Computed values

DFT-PBEsol run on Al1 B1 N2 (space group P3m1), +4.5% shear strain between [11-20] and [1-100] finished: mean distance to the nearest neighbour = 1.626 Å, shortest distance from B to its first shell of neighbours = 1.517 Å, longest distance from B to its first shell of neighbours = 1.517 Å